Simulation summary

According to PBEsol, a (11-20) slab of trigonal In3AlN4 (P3m1) (slab thickness = 5.1 Å) has a mean nearest-neighbour distance of 1.994 Å, a height difference between the highest and lowest nuclei in the film of 3.684 Å and a minimum distance between any two atoms of 1.801 Å. According to PBEsol, the (100) surface of La4N2Se3 (Pnnm) (10.8 Å film) (remark: doubtful: it includes the strain energy of another functional's geometry) has a γ_surf of 1.0 J m-2.